W at a Σ = 13 (431)[-111] symmetric tilt GB in face-centred cubic Cu, substituting for Cu 2.4 Å from the boundary plane, one solute atom per 0.98 nm² | DFT-r2SCAN (remark: this method missed its lab check) | segregation energy from a substitutional site in bulk Cu (negative if bound) -0.25 eV